crystal & space group & system & theory & remark & result \\
\hline
the aqueous conversion of [In(C5H10NO2S)(H2O)4]²⁺ (pentagonal bipyramidal, singlet, ligand bound by 1 amine N, 1 carboxyl O and 1 thioether S) to [In(C5H10NO2S)(H2O)3]²⁺ (octahedral, singlet, ligand bound by 1 amine N, 1 carboxyl O and 1 thioether S) & - & balanced by liquid water; ligand, in any protonation state: L-methioninate & PBE0-D3(BJ)/SMD//B3LYP-D4 with no outer waters & not checked against measurements & ΔG° at 25 °C -14.3 kJ/mol \\
substitutional N at the O site in a-InGaZnO with In:Ga:Zn = 1:3:2 & - & on a threefold-coordinated O site with Ga (1.84, 1.85 Å) and Zn (1.99 Å) neighbors in the pristine host & HSE06 (relaxed in HSE06) & a learned potential made the glass; not checked against measurements, and a related check on crystals missed; one site in one model & ΔE for filling V_O with ½N2 (q = 0 → -1, E_F = E_CBM, negative if favorable) -0.15 eV; ΔE for filling V_O with ½N2 (q = +2 → -1, E_F = E_CBM, negative if favorable) -1.20 eV \\
RuSi & #221 & free-standing (110) slab, 0.62 nm thick,, 3-atomic-layer-thick film & PBEsol on rescaled r²SCAN geometries & not checked against measurements & formation energy per atom relative to the parent bulk crystal at 0 K 0.499 eV atom⁻¹; surface excess energy based on nominal area at 0 K 2.00 J m-2 \\
gas-phase reaction Cd(NEt2)2 → Cd(NHEt)(NEt2) + C2H4 & - & - & ωB97M(2)//PBE0-D3(BJ) & not checked against measurements & reaction enthalpy at 298 K 85.8 kJ/mol \\
free-standing (101) slab of tetragonal (P42/nmc) Hf0.5Zr0.5O2 with 6 cation layers & - & Miller indices referred to a 3.6 × 3.6 × 5.2 Å cell, alternating Hf and Zr planes, clean surface & r²SCAN+rVV10 & not checked against measurements & eff. coordination no., cation layer 1 from the surface, avg. of both faces 6.1; eff. coordination no., cation layer 2 from the surface, avg. of both faces 7.0; eff. coordination no., cation layer 3 from the surface, avg. of both faces 6.9 \\
surface reaction Ti(N(CH3)2)2Cl2(ads) + AlH(CH3)2(ads) → Ti(N(CH3)2)2Cl(ads) + AlH(CH3)2Cl(ads) on aluminum-terminated γ-TiAl(110) & - & - & harmonic transition-state theory on r²SCAN+rVV10//rev-vdW-DF2 & the same calculation in rev-vdW-DF2 missed its lab check on barriers; the saddle is only one stage's, and another may be higher; DFT didn't follow the whole path; the slab's lower magnetic state isn't used & 200 °C forward rate constant per site at unit coverages, log10(k/s⁻¹) 2.7; 300 °C forward rate constant per site at unit coverages, log10(k/s⁻¹) 4.7; 400 °C forward rate constant per site at unit coverages, log10(k/s⁻¹) 6.0 \\
bare NiSi(010), in the setting Pnma, whose b is the shortest axis & - & O atom (bonded to C; one of 2 alike) of intact adsorbed CoCp(CO)2, coverage 0.89 per nm² & PBEsol ΔSCF on r²SCAN+rVV10 geometries & not checked against measurements; the thin slab distorts; the surface is metastable, as it has a lower form; partly dissociated, with a bond stretched by over 18%; a bond of the surface opens & core-level O 1s binding-energy shift (relative to O bonded to C in gaseous CoCp(CO)2, after adding the adsorbate-free surface's work function) -2.88 eV \\
B2H6 adsorbed on hydroxylated wurtzite ZnO(10-10), with 3.0 terminal OH, 3.0 bridging OH and 3.0 H2O per nm² & - & coverage 0.75 per nm², reacted: 1 of its B on 1 O, rearranged, and in the adsorbate 1 B-H bond opened, and in the surface 1 O-H bond opened and 1 O-H bond formed & rev-vdW-DF2//r²SCAN+rVV10 & not checked against measurements; other products may be lower & reactive adsorption energy relative to the gas-phase molecule (negative = exothermic) -0.69 eV \\
HCOOH on clean C54-TiSi2(001) & - & adsorbed without dissociation, 0.64/nm² & r²SCAN+rVV10 & the thin slab distorts; the surface is metastable, as it has a lower form & surface deformation energy 0.19 eV; deformation energy of the adsorbate 3.47 eV; adsorbate-surface interaction energy relative to the deformed fragments -5.92 eV; change in nonlocal dispersion energy on adsorption -0.27 eV; ΔZPVE upon adsorption 0.03 eV; maximum adsorbate vibrational wavenumber (harmonic approximation) 3695 cm^-1 \\
low-density amorphous InGaZnO4 (4.75 g/cm³) & - & O atom (neighbours Zn at 1.96 Å (which has 4 O), Zn at 2.02 Å (4 O), In at 2.12 Å (3 O), Zn at 2.13 Å (4 O); 3.42 Å from the defect) at an O vacancy (charge +1; the missing O was bonded to 1 In, 1 Ga and 1 Zn; nearest metals In at 1.8 Å, Zn at 2.0 Å, Ga at 2.8 Å, In at 3.6 Å and Zn at 4.0 Å) & DFT (r2SCAN) & not checked against measurements; a learned potential made the glass; this form is never the stable one in HSE06 & oxygen-17 isotropic hyperfine coupling (HFC) -54.3 MHz; smallest-magnitude principal value of the ¹⁷O hyperfine tensor -35.2 MHz; intermediate-magnitude principal value of the ¹⁷O hyperfine tensor -35.4 MHz; largest-magnitude ¹⁷O A-tensor principal component -92.2 MHz \\
BuSH adsorbed on amorphous SiO2 with 4.1 Si-CH3 per nm² & - & adsorbed without dissociation, 0.69/nm² & r²SCAN+rVV10 & not checked against measurements; one small patch, and a learned potential made the glass & E_slab+ads − E_slab − E_ads,free -0.58 eV \\
CoSi2 & #225 & free-standing (110) slab, 0.75 nm thick,, 4 atomic planes, ordered array of 5 Cl adatoms per nm² on the upper surface & DFT (r2SCAN) & this method missed its lab check on elements' work functions & work function Φ averaged over both faces 5.02 eV \\
TiN (100), bare & - & reaction Hf(NO3)4 → HfN3O9* + NO3* (in which further bonds part too), surface cell area 1.16 nm², p = 10 Pa & transition-state theory on r²SCAN+rVV10 & this method missed its lab check on sticking probabilities; a lower, reacted state exists; an upper limit; no saddle was found; other bonds change too; the adsorbed molecule has a nearly broken bond & base-10 logarithm of the per-site net rate in s⁻¹ at 150 °C, assuming no competing reactions 4.1; base-10 logarithm of the per-site net rate in s⁻¹ at 250 °C, assuming no competing reactions 4.0; base-10 logarithm of the per-site net rate in s⁻¹ at 350 °C, assuming no competing reactions 4.0; base-10 logarithm of the per-site net rate in s⁻¹ at 450 °C, assuming no competing reactions 4.0 \\
hydroxylated α-Al2O3(0001), with 15.3 bridging OH per nm² & - & band of the rock of CH3 bonded to C (the higher in wavenumber of 2 such; 3 modes per cell) at the reacting site after the step O-H* + Hf(MeCp)2Me(OMe) → O-Hf(MeCp)2(OMe)* + CH4, 1.4 nm² cell & r²SCAN+rVV10 & not checked against measurements; the product may have lower forms & out-of-plane IR intensity per cell 18 km/mol \\
gas-phase reaction Ag(dmap) → Ag + dmap & - & dmap: 1-dimethylamino-2-propoxo & a collision-limit estimate on r²SCAN-D4//PBE0-D3(BJ) & not checked against measurements & log10(k∞,max/s⁻¹) at 200 °C -3.6; log10(k∞,max/s⁻¹) at 300 °C 0.0; log10(k∞,max/s⁻¹) at 400 °C 2.5 \\
BN & F-43m & interstitial Mg, in the lowest form on its migration path & DFT (r2SCAN) & not checked against measurements & diagonal component of the isotropic elastic dipole tensor, P_11 = P_22 = P_33 (charge state +2, E_F at VBM, positive for lattice expansion) 34.3 eV \\
ZrO2 + 6.25 at.% Ge (cation basis), orthorhombic Pbca, antipolar & - & ε_xx = ε_yy = -2% referred to the polar phase's (001) plane, this phase's own lowest-energy orientation, one SQS realization, Zr30Ge2O64 & HSE06 on r²SCAN+rVV10 geometries & not checked against measurements & relative energy with respect to the ferroelectric Pca2_1 film 5.3 meV per formula unit \\
Fe & #229 & (110) cleavage with Ge replacing Fe atoms at the fracture plane, Ge coverage 4.55 atoms nm⁻² or 1 per 4 primitive 1×1 cells, no net cell charge, cleavage through a 1.97 Å interlayer gap & DFT-PBEsol & - & max. atomic magnetic moment (rigid opening displacement δ = 0.25 Å) 2.38 μB; max. atomic magnetic moment (rigid opening displacement δ = 0.45 Å) 2.45 μB; max. atomic magnetic moment (rigid opening displacement δ = 0.53 Å) 2.47 μB; max. atomic magnetic moment (rigid opening displacement δ = 0.65 Å) 2.50 μB; max. atomic magnetic moment (rigid opening displacement δ = 0.9 Å) 2.53 μB; max. atomic magnetic moment (rigid opening displacement δ = 1.4 Å) 2.55 μB \\
amorphous HfO2 film on a monolayer of MoS2 & - & O atom (bonded to 1 H at 1.01 Å and 3 Hf at 2.23 to 2.28 Å; bonded to the added H; 3.7 Å into the amorphous HfO2 from the interface) at interstitial H (charge +1; 3.7 Å into the amorphous HfO2 from the interface) in a stack & HSE06 ΔSCF on HSE06+D3(BJ) geometries & atoms' shifts narrowly missed their lab check; one small model of the interface & O 1s CLS vs. mean BE inside defect-free a-HfO2 1.22 eV \\
amorphous In-Ga oxide (In:Ga = 1:2) & - & O atom (bonded to 3 Ga; 3.50 Å from the defect) at interstitial H (charge -1; as a hydroxyl; nearest metals In at 2.6 Å, In at 2.8 Å, Ga at 2.9 Å, Ga at 3.0 Å and Ga at 3.4 Å) & DFT (r2SCAN) & not checked against measurements; a learned potential made the glass; metals trap two of the electrons, and in HSE06 such forms are almost never as stable as charge +1; without the cell's charged background, about 0.2 eV higher per unit of positive charge; with the core hole its sign may differ & initial-state O 1s core-level binding energy shift relative to the O average in the defect-free film 0.07 eV; O 1s BE shift (initial state only, same atom, defective minus pristine) -0.10 eV \\
a-Ga-Zn-O (cation ratio Ga:Zn = 5:1) & - & Ga atom (neighbours O at 1.85, 1.88 and 1.90 Å; nearest metal Ga at 2.97 Å; 1.68 Å from the defect) with the most spin in its sphere at an O vacancy (charge +1; the missing O was bonded to 3 Ga; nearest metals Ga at 1.7 Å, Ga at 1.8 Å, Ga at 2.3 Å, Ga at 3.4 Å and Ga at 3.4 Å) & LAK on r²SCAN geometries & not checked against measurements; a learned potential made the glass; the isotropic part lacks core polarization; this form is never the stable one in HSE06 & Fermi contact term of the ⁶⁹Ga nucleus 2120 MHz; smallest-magnitude principal value of the ⁶⁹Ga hyperfine tensor 2046 MHz; ⁶⁹Ga HFC tensor principal value of intermediate magnitude 2048 MHz; principal value of A(⁶⁹Ga) with the largest magnitude 2264 MHz \\
interstitial Li in a-SiCN:H with 21 at.% H & - & lowest-energy site per supercell, averaged over supercells & PBEsol on r²SCAN geometries & not checked against measurements; the glass is a bond-switching model; charge or spin leaves the guest in some cells; the guest binds to a flaw of the glass in some cells & (+/0) donor level above the valence band 1.49 eV \\
Si(111), with one CH3 on each top Si atom & - & recoil ejection of H from the surface, H recoil perpendicular to and away from the surface, outermost site, 1 H–C surface bond, cell area 1.15 nm², 0 K & r²SCAN molecular dynamics & not checked against measurements & estimated residual outward kinetic energy of H after escape, for a recoil energy of 5.272 eV 0.04 eV; estimated residual outward kinetic energy of H after escape, for a recoil energy of 5.562 eV 0.30 eV; estimated residual outward kinetic energy of H after escape, for a recoil energy of 6.772 eV 1.60 eV \\
gas-phase reaction Si(NMe2)3(hmds) → Si(NMe2)3 + hmds & - & hmds: bis(trimethylsilyl)amido & PBE0-D3(BJ) & - & Si-N bond length to the leaving ligand in the reactant 1.738 Å; total WMBO to the leaving ligand 0.81; relaxed force constant of the bond that breaks 359 N/m; atoms-in-molecules (AIM) charge on the leaving ligand in the reactant -0.79 e; vertical bond dissociation energy, electronic energy only 510 kJ/mol \\